Calculated properties

When Ag1 Cd1 Cl4 (space group P2<sub>1</sub>/c) is calculated with r2SCAN+rVV10, the in-plane conduction-band effective mass is 12 m_e, the density of states effective mass for electrons is 10 m_e, the conduction-band effective DOS at 300 K is 8.2e+20 cm⁻³, the energy offset of the next same-spin conduction band is 0.00 eV, the hole mass is 7.2 m_e and the hole effective mass parallel to the layers is 8.1 m_e.
We ran r²SCAN on Au1 Ca2 Ge1 (space group P4/mmm) and found that its density of states at the Fermi energy including spin-orbit interaction is 0.35 per eV per atom.
We ran r²SCAN on La2Co2Ni (space group C2/m) and found that its net magnetization is 0.00 Bohr magnetons per atom.
When Mn3 S2 Se2 (space group P-1) is calculated with r²SCAN, the avg. Bader vol. (Mn) is 11.2 Å³, the avg. Bader vol. (Se) is 27.0 Å³ and the avg. Bader vol. (S) is 25.1 Å³.
We ran r²SCAN on Ho(OH)<sub>3</sub> (holmium hydroxide) (space group P6<sub>3</sub>/m) and found that its K/G is 2.34, its longitudinal acoustic velocity is 4.76 km s⁻¹, its speed of sound (transverse waves) is 2.48 km s⁻¹, its v<sub>m</sub> is 2.78 km s⁻¹, its Debye characteristic temperature is 407 K and its minimum phonon thermal conductivity is 1.3 W/(m·K).
When Pt3 Pu5 (space group P6<sub>3</sub>/mcm) is calculated with r²SCAN, the absorptive part of the interband relative permittivity at 3 eV is 13 and the absorptive part of the interband relative permittivity at 5 eV is 8.6.
When Al1 Pd1 Tm1 (space group Pnma) is calculated with r²SCAN, the orbital-resolved DOS at E<sub>F</sub> for Tm 5d (eV⁻¹ per Tm atom) is 0.50, the orbital-resolved DOS at E<sub>F</sub> for Pd 4d (eV⁻¹ per Pd atom) is 0.12 and the orbital-resolved DOS at E<sub>F</sub> for Al 3p (eV⁻¹ per Al atom) is 0.37.
We ran r²SCAN on Ga2 Ge1 Y1 (space group P4/mmm) and found that its absorptive part of the interband relative permittivity at 0.5 eV is 81, its absorptive part of the interband relative permittivity at 0.75 eV is 76, its absorptive part of the interband relative permittivity at 1 eV is 42, its absorptive part of the interband relative permittivity at 1.25 eV is 29, its absorptive part of the interband relative permittivity at 1.5 eV is 25 and its absorptive part of the interband relative permittivity at 2 eV is 24.